First-principles data

| Formula | Space group | System | Functional | Remark | Result |
|---|---|---|---|---|---|
| BiSbSe3 | Pnma | (100) surface, 17.4 Å film | r²SCAN | - | electron affinity χ 4.4 eV |
| (100) Li3AgCl3Br surface | I4mm | 10.3 Å film | HSE06@PBE | - | ionization potential 7.0 eV |
| Sr2Pb2ZrSnTi2O12 | I4mm | - | PBEsol+U | doubtful | CBM effective mass 0.79 m₀ |
| HfSn2Te5Se | - | two-dimensional (2D) nanosheet | PBEsol | - | average nearest-neighbour interatomic distance 2.829 Å; thickness d from the bottommost to the topmost atom 3.801 Å; unit-cell parameter a 3.848 Å; cell parameter along the b axis 21.48 Å; average distance between Se and its 3 nearest neighbours 2.743 Å; average distance between Te and its 3 nearest neighbours 2.930 Å |
| ZrPtSi2 | Pmn21 | - | r²SCAN | - | E_form -0.7 eV per atom |
| SnSiGe2 | I-42d | (110) surface, 4.2 Å film, hydrogen-capped | r²SCAN | - | electron affinity χ 2.9 eV |
| (110) Ru2PtNi2Al5 surface | P4/mmm | 8.5 Å film | PET-OMat-S (machine-learned potential) | - | surface energy per unit area 1.6 J/m² |
| CuCr2Se4 | I41/amd | point defect Sb_Cu, 1 in 4 | PBEsol | - | substitution energy 1.3 eV |
| PbSbO2Br | I4mm | - | PBE | - | V/N 21 Å³/atom |
| In6P5As | C222 | - | r²SCAN | - | unit-cell parameter a 5.939 Å; cell parameter along the b axis 17.82 Å; unit-cell parameter c 5.939 Å |
| TiNbAl6 | Cmmm | point defect Nb_Ti×, 48-atom cell, from the pure elements | PBE | - | formation energy -0.1 eV |
| ScIn3O6 | R3 | point defect Ga_In (site 1 of 3), 1 in 9 | PBE | - | substitution energy -0.4 eV |
| Sc2F3Br3 | - | point defect Te_Br in a sheet, 1 in 12 | WC | doubtful | ionization potential 5.3 eV |
| Ga4Al2PN5 | C2 | - | PBEsol | - | CBM effective mass 0.18 m₀ |
| ZrSe2 | - | two-dimensional (2D) nanosheet | PBEsol | - | electron affinity χ 5.2 eV |
| (11-20) AlBNP surface | P3m1 | 9.5 Å film | WC | - | electron affinity χ 3.5 eV |
| D024 HfPd3 | P63/mmc | (0001) surface, 20.9 Å film | PET-OMAD-S (machine-learned potential) | - | surface energy per unit area 1.7 J/m² |
| Janus PtSSe | - | - | r²SCAN | doubtful: it includes the strain energy of another functional's geometry | E_form -0.4 eV per atom |
| AlGaP2 | P-4m2 | neutral Al-on-Ga antisite (site 1 of 2), 24-atom cell, from the pure elements | PET-OMat-S (machine-learned potential) | - | formation energy -0.4 eV |
| (110) InTe surface | Fm-3m | 15.6 Å film | PBE | - | work function 4.3 eV |
| SnGe3S8 | I-42m | - | PBE+D3(BJ) | - | E_form -0.4 eV per atom |
| SnSi5C6 | P3m1 | - | PET-MAD-S 1.6 (machine-learned potential) | - | single-crystal elastic constant C44 127.2 GPa |
| (100) RbLiS surface | P4/nmm | 10.9 Å film | PBE | - | electron affinity χ 1.1 eV |
| Ca4Hf3ZrS12 | Pm | - | MACE-MPA-0 (machine-learned potential) | - | E_form -1.8 eV per atom |
| In3GaSb4 | Cm | (010) surface, 9.2 Å film | PET-MAD-S 1.6 (machine-learned potential) | - | surface energy per unit area 0.5 J/m² |
| Fe2CoNi | Pmmm | (110) surface, 8.2 Å film | EAM (force field) | - | surface energy per unit area 1.6 J/m² |
| Gd2O3 | R-3c | (0001) surface, 7.5 Å film | PBEsol | - | maximum local spin moment 6.778 μB |
| SnCuO2 | P4mm | two-dimensional (2D) nanosheet, 2 layers | PBE+D3 | doubtful | D(E) averaged from about 0.2 eV below to about 0.2 eV above E_F 0.261 states/eV per atom |
| (100) Li3PS4 surface | I-42m | 11.1 Å film | r2SCAN+rVV10 | - | surface energy per unit area 0.6 J/m² |
| TaGe2 | - | film with its surfaces parallel to the (0001) planes, about 9 Å thick | PBE | - | D(E) averaged from about 0.2 eV below to about 0.2 eV above E_F 0.678 states/eV per atom |
| SnSTe | P3m1 | two-dimensional (2D) nanosheet, 2 layers | r2SCAN+D3(BJ) | - | work function 5.0 eV |
| Si2GeSn | R3m | point defect Mg_Sn, 1 in 7 | PBE | - | unit-cell parameter a 4.036 Å; unit-cell parameter c 20.78 Å; ⟨d⟩ from the doped site to its 4 NNs 2.562 Å; relative change in mean atomic volume -1.576 % |